Calculated properties

1. aluminium (Al) in Fm3̄m, #225, atomic oxygen adsorbed on the (111) surface, step-bound O* with 2 Al of the edge row in its first shell, 1 O* per 8.5 Å of close-packed B step (triangular microfacet), unreconstructed vicinal (332), 13.1 Å terraces: PBEsol height relative to the unrelaxed step edge 0.70 Å, Δx from the unrelaxed step edge (+x towards the lower terrace) 0.39 Å, minimum O-Al distance 1.75 Å
2. In-Ga-Zn oxide (amorphous, 2:3:1 metal atomic ratio), In atom (bonded to 4 O and 1 H; to 5 O without the defect; 1.88 Å from the defect) at interstitial H (charge -1; as H on metal; nearest metals Ga at 1.7 Å, In at 1.9 Å, Ga at 2.8 Å, Ga at 3.0 Å and Ga at 3.0 Å): LAK on r2SCAN geometries (remark: such values missed their lab check, which had only other elements; a learned potential made the glass; usually not the lowest form at this charge) ¹¹⁵In quadrupolar coupling constant C_Q 237 MHz
3. In-Ga-Zn oxide (amorphous, 2:1:3 metal atomic ratio), O atom (neighbours Zn at 1.98 Å (which has 4 O), In at 2.05 Å (4 O), In at 2.22 Å (6 O); 2.28 Å from the defect) at an O vacancy (charge +2; the missing O was bonded to 3 In and 1 Zn; nearest metals Zn at 2.1 Å, In at 2.2 Å, In at 2.4 Å, In at 2.6 Å and In at 3.5 Å), spectral broadening 1 eV, measured ZnO peak used as the energy calibration standard: r2SCAN with half a core hole (remark: not checked against measurements; a learned potential made the glass; includes a lasting rearrangement of the glass) σ_peak (O K-edge absorption, 1st of 4 peaks) 0.87 Mb, O K-edge XAS intensity at the top of peak 2 of 4 (as a cross section) 1.28 Mb, σ_peak (O K-edge XAS, peak 3 of 4) 0.74 Mb, σ_peak (O K-edge, peak 4 of 4) 0.47 Mb
4. a shorted capacitor of polar (Pca21) Hf0.5Zr0.5O2 (001) between Ti-ended TiN(111) electrodes, 8 cation planes thick, ordered alloy, rock-salt TiN strained to fit the film, abrupt single-domain model, polarization counted from cubic fluorite, with Ta in place of the metal of the electrode's first plane at its top interface, polarized toward the top interface, planes counted from the interface that the polarization points away from: r2SCAN+rVV10 (remark: not checked against measurements) mean net Bader charge on the cations of cation layer 7 2.66 e, mean net Bader charge on the cations of cation layer 8 2.13 e
5. elemental silicon-I, nickel interstitial defect paired with a substitutional zinc dopant, charge 0, spin 1, about C3v symmetry, nucleus: Si with 4 Si at 2.36 Å, 5.99 Å from the atom with the most spin, mean of 6 alike: PBEsol on HSE06 geometries (remark: the ground state is unsure; the isotropic part lacks core polarization) isotropic HFCC of ²⁹Si -6.45 MHz, ²⁹Si anisotropic hyperfine parameter b (with A∥ = a + 2b) -1.68 MHz
6. Br-graphene system (single atom, defect-free sheet, no substrate): r2SCAN+rVV10 (remark: bonds of the sheet break open; the atom probably desorbs more easily than it passes) ZPE correction to Ea for passing through the sheet, from the adsorbed configuration 0.01 eV
7. wurtzite zinc monoxide, indium atom occupying a zinc lattice site paired with a copper atom occupying a zinc lattice site, minimum-energy configuration at every charge state: DD-r2SCAN (remark: not checked against measurements) lowest eigenvalue of the elastic dipole tensor in charge state 0 (positive for lattice expansion) 4.9 eV, intermediate eigenvalue of the elastic dipole tensor in charge state 0 (positive for lattice expansion) 8.3 eV, elastic dipole tensor, max. principal value (q = 0, > 0 for expansion) 9.9 eV
8. In-Ga-Zn oxide (amorphous, 3:2:1 metal atomic ratio), In atom (neighbours O at 2.09, 2.12, 2.13, 2.20 and 2.23 Å; nearest metal Ga at 3.27 Å), pristine structure from quench run 6: LAK ΔSCF on r2SCAN geometries (remark: not checked against measurements; a learned potential made the glass) In 3d XPS binding energy shift vs. the mean over In atoms in the defect-free film 0.22 eV
9. Si₃H₈(ad) → SiH₃SiH₂SiH₂(ad) + H(ad) on Co/Si-terminated CoSi(100) precovered with PF₃ at 4.3 × 10¹⁴ cm⁻², cell cross-section 1.17 nm^2: harmonic transition-state theory on RPBE//rev-vdW-DF2 (remark: an adsorbed state may be short-lived) log10 of the reverse rate coefficient in s⁻¹ per surface site at 300 °C, for unit coverages of the reacting species 12.4
10. amorphous In-Ga-O with In:Ga = 2:1, In atom (bonded to 6 O; 3.12 Å from the defect) at an O vacancy holding two H (charge +2; as one H on metal and a hydroxyl; the missing O was bonded to 2 In and 2 Ga; nearest metals Ga at 1.8 Å, Ga at 1.9 Å, In at 2.7 Å, In at 3.2 Å and Ga at 3.5 Å): r2SCAN (remark: such values missed their lab check, which had only other elements; a learned potential made the glass; includes a lasting rearrangement of the glass) ¹¹⁵In quadrupolar coupling constant C_Q -319 MHz, η (EFG) 0.22
11. V_O + H near the interface of a-HfO₂ on a-Al₂O₃, at a depth of 1.9 Å in amorphous HfO₂ from interface 1: HISS (remark: one site in one model; the same calculation in HSE06 missed its lab check) defect level (+1/-1) above EV of a-HfO₂ 4.95 eV
12. F on N's site near the interface of Al2O3 on GaN(0001), 0.4 Å into the GaN from interface 1, the Ga face, (0001), of GaN against Al2O3: TASK (remark: one site in one model; a metastable level in HSE06; includes a wider rearrangement of the stack; the same calculation in HSE06 missed its lab check) Fermi level position above the GaN VBM where the stable charge state changes between +1 and 0 1.37 eV, Fermi level position above the GaN VBM where the stable charge state changes between -1 and -2 2.63 eV
13. amorphous In-Ga-O with In:Ga = 1:2, O atom (neighbours Ga at 1.91 Å (which has 5 O), In at 2.07 Å (5 O), In at 2.15 Å (7 O)), pristine structure from quench run 3: r2SCAN ΔSCF (remark: not checked against measurements; a learned potential made the glass) O 1s XPS binding energy shift vs. the mean over O atoms in the defect-free film -0.87 eV
14. B1 magnesium monoxide, cobalt interstitial defect, in the most stable geometry along its diffusion pathway: PBEsol (remark: a rival form or path lies close; not checked against measurements) trace of the relaxation volume tensor for q = +1, EF at the VBM 22.7 Å³, relaxation volume ΔV_rel of the +1 charge state, Fermi energy at the conduction band edge 32.4 Å³
15. adsorbed Si₃H₈ splitting into adsorbed SiH₃SiH₂ and adsorbed SiH₃ on the Si-terminated (111) facet of NiSi₂, precovered with 1.7 PF₃ nm⁻², cell cross-section 1.15 nm^2: rev-vdW-DF2 (remark: this method missed its lab check on clean surfaces' barriers; an adsorbed state may be short-lived; only an estimate, as no saddle converged) activation barrier for the back reaction starting from separately adsorbed products 1.93 eV
16. the gas-phase dissociative ionization e⁻ + PGMEA → CH3CHOC(O)CH3 + CH2OMe⁺ + 2 e⁻, parent molecule: 1-methoxy-2-propyl acetate: CCSD(T)//ωB97X-D3(BJ) thermodynamic threshold energy at 0 K 10.58 eV
17. reaction 5 Mo((CH3)3CN)2(N(CH3)2)2(g) + 3/2 Si2Cl6(g) → Mo5Si3(s) + 10 CH3C(CH2)CH3(g) + 10 CH3NCH2(g) + 11/2 H2(g) + 5 N2(g) + 9 HCl(g): ωB97M(2) with measured sublimation enthalpies and rev-vdW-DF2's formation energy of the solid (remark: the same calculation in ωB97M-V missed its lab check) ΔH(298 K) of reaction 16.23 eV
18. GdScO₃ perovskite, (111) film biaxially strained by -2%, P21/c structure, pseudo-cubic cell with a ≤ b ≤ c, single domain, clamped at constant strain, 0 K: r2SCAN+rVV10 with PBEsol's Born charges and ε∞ (remark: not checked against measurements) minimum eigenvalue of the total (electronic + ionic) dielectric tensor 20.6, principal static dielectric constant ε2 (ε1 ≤ ε2 ≤ ε3) 25.1, static dielectric constant εs (largest principal component) 26.4
19. the reactant complex of the gas-phase reaction Mo(CO)5 + Si(OH)3(Si(OH)3) → Mo(Si(OH)3)2(CO)5, singlet; second reactant: a molecular model of an oxygen vacancy, which is an Si-Si bond; surface modeled: silica: ωB97X-D3(BJ) Si···Si separation for the bond broken by the reaction 2.32 Å, Mayer bond order of the silicon–silicon bond that breaks during the reaction 0.88, molybdenum–silicon distance of the shorter bond formed during the reaction 3.48 Å, molybdenum–silicon Mayer bond order for the shorter bond formed during the reaction 0.00, internuclear distance R(Mo–Si) for the longer bond formed on going from reactants to products 4.42 Å, bond order from Mayer analysis of the longer Mo–Si bond formed on going from reactants to products 0.00
20. AlGa₃P₄ in P4̄3m, #215, gold atom occupying a gallium lattice site, alloy with an ordered atomic arrangement: G₀W₀@r2SCAN + r2SCAN relaxation energies (remark: spin-orbit coupling matters here, and is left out; less sure for a partly filled d or f shell; not converged with the cell's size; not checked against measurements) ε(-/2-) − Ev 1.32 eV
21. OSG network (SiCOH) of composition Si₃₀C₁₀O₅₅H₃₀ with a third as many CH3 groups as silicon atoms, reaction Si-CH3 + HBr → Si-Br + CH4 of one molecule with one Si-CH3 bond, single typical site: bond length 1.83 Å, Si under attack with 3 O and 1 C neighbors, departing C with 3 H and 1 Si neighbors and angles to the bond of 109°, 111° and 112°: transition-state theory on r2SCAN+rVV10 (remark: not checked against measurements; the glass is a bond-switching model; no tunnelling or back reaction) log10 of the pre-exponential factor in s⁻¹ at 25 °C, including the zero-point contribution 12.1, log10 of the reaction rate constant k in s⁻¹ at 400 °C, starting from the molecular precursor state beside the bond -2.2, reaction rate per bond at 400 °C in equilibrium with a gas reservoir at 1 bar (log10 of the value in s⁻¹) -7.9, log10 of the pre-exponential factor in s⁻¹ at 400 °C, including the zero-point contribution 12.2, log10 of the reaction rate constant k in s⁻¹ at 900 °C, starting from the molecular precursor state beside the bond 3.9, reaction rate per bond at 900 °C in equilibrium with a gas reservoir at 1 bar (log10 of the value in s⁻¹) -2.1
22. hexagonal boron nitride, hydrogen interstitial defect paired with a carbon atom occupying a boron lattice site, at the measured lattice, charge +1, spin 1/2, about C3v symmetry, nucleus: N with 3 B at 1.47 Å, 1.79 Å from the atom with the most spin: PBEsol on HSE06 geometries (remark: this charge is never the stable one) isotropic ¹⁴N hfcc 9.91 MHz, dipolar hyperfine coupling T of ¹⁴N (A∥ = A_iso + 2T) 5.14 MHz, ¹⁴N NQCC 0.95 MHz, ∫(ρ↑ − ρ↓) dV over the atom's Voronoi cell 0.095 electrons
23. gaseous BF3(OMe2), name: (dimethyl ether)trifluoroboron: G0W0@ωB97X-D3(BJ)//ωB97X-D3(BJ) EB of occupied level 7 (numbered from the HOMO, degenerate levels grouped) 16.0 eV, EB of occupied level 8 (numbered from the HOMO, degenerate levels grouped) 17.7 eV, EB of occupied level 9 (numbered from the HOMO, degenerate levels grouped) 18.2 eV, EB of occupied level 10 (numbered from the HOMO, degenerate levels grouped) 18.2 eV, EB of occupied level 11 (numbered from the HOMO, degenerate levels grouped) 18.8 eV, EB of occupied level 12 (numbered from the HOMO, degenerate levels grouped) 19.8 eV
24. an O vacancy holding one H in amorphous In-Hf-Zn oxide (In:Hf:Zn = 3:1:2), Fermi level at the conduction band minimum, against ½O2 and ½H2: HSE06 (relaxed in HSE06) (remark: a learned potential made the glass; not checked against measurements; some of its traps are shallow in r2SCAN, and may ionise in a larger cell; at some sites another trap is over 1 eV lower) formation energy standard deviation among defect sites, charge -1 0.80 eV